Formula & Symmetry & System & Theory & Remark & Result \\
\hline
Gd2 O6 Rb3 Sc1 & C2/m & - & r2SCAN+rVV10 & - & mass density 6.00 g/cm^3; decomposition energy (negative if stable) 17 meV per atom; cohesive energy 5.64 eV atom⁻¹ \\
C2 V1 W1(20$\bar{2}$1) surface & P6$_3$/mmc & - & r2SCAN meta-GGA & - & surface energy σ 2.8 J/m^2 \\
ThVN2 & Pnma & - & r2SCAN meta-GGA & - & mass density 9.87 g/cm^3; decomposition energy (negative if stable) 86 meV per atom; cohesive energy 6.56 eV atom⁻¹; D(E$_F$) 0.08 per eV per atom \\
Cs2InAlO4 & C2221 & - & HSE06 hybrid DFT & - & formation energy from the elements -2.0 eV atom⁻¹ \\
Hf3SnO8 & Cmmm & - & r2SCAN, of the electrons alone, at long wavelengths & - & refractive index anisotropy (Δn) 0.123; refractive index 2.068 \\
B7 Ga2 Hf1 Mg1 Sc2 & R$\bar{3}$m & - & r2SCAN meta-GGA & - & total magnetic moment per atom 0.0 μB/atom \\
RbSr2GdSn12O16 & P3 & - & r2SCAN meta-GGA & - & mass density 5.81 g/cm^3; decomposition energy (negative if stable) 88 meV per atom; cohesive energy 4.68 eV atom⁻¹ \\
Ba1 Hf2 N4 Sc1(001) surface & P4/nmm & - & r2SCAN meta-GGA & - & surface energy σ 0.6 J/m^2 \\
Ag2 Cs1 Pa1 Te4 & C2/m & elements: metals & r2SCAN meta-GGA & another defect is cheaper & lowest formation energy of an A$_B$ + B$_A$ antisite defect pair 2.44 eV \\
B2 Mg1 O5 Sr1 & Pbca & - & r2SCAN meta-GGA & - & computed electronic band gap 6.1 eV \\
Ag1 Au2 In1 O6 Sc2 & C2/m & - & r2SCAN meta-GGA & - & formation energy from the elements -2.0 eV atom⁻¹ \\
pyrochlore gadolinium digermanate & - & - & r2SCAN meta-GGA & - & bulk modulus K 211 GPa \\
N5 Nb2 Ti1 Zr1 & Cm & - & r2SCAN meta-GGA & - & bulk modulus K 238 GPa \\
Re1 Ti2 Tl1 & P4/nmm & - & r2SCAN+rVV10 & - & formation energy from the elements -0.2 eV atom⁻¹ \\
Au8 Mg7 Os1 Sn9 Y2 & Imm2 & - & DFT (PBEsol) & - & cell volume per atom 23 Å^3/atom \\
Cl1 Cu2 H1 Ir1 La4 Si3 & P3m1 & - & r2SCAN meta-GGA & the magnetic order is undecided & total magnetic moment per atom 0.1 μB/atom \\
Se9 V2(11$\bar{1}$) surface & C2/c & - & r2SCAN+rVV10 & - & surface energy σ 0.2 J/m^2 \\
PtIn14Ge6S28 & P-1 & (100) surface & r2SCAN meta-GGA & perhaps lowered by a distortion & surface energy σ 0.3 J/m^2 \\
C1 N4 Nb4 & I4/m & - & r2SCAN meta-GGA & - & formation energy from the elements -1.0 eV atom⁻¹ \\
Bi3 Mn2 S7 Sb1 Se1 & P2$_1$/m & - & r2SCAN+rVV10 & - & formation energy from the elements -0.6 eV atom⁻¹ \\
B3 Na1 Si1 & R$\bar{3}$m & - & r2SCAN+rVV10 & - & cell volume per atom 12 Å^3/atom \\
La1 Mo1 O4 & P2$_1$/c & - & r2SCAN+U & - & bulk modulus K 124 GPa \\
Bi6 Mo1 Na5 Rb12 & P$\bar{6}$2m & - & HSE06 hybrid DFT & - & computed electronic band gap 0.0 eV \\
Be2 Te3 Zn1(010) surface & Cc & - & r2SCAN meta-GGA & - & ionisation energy 5.4 eV \\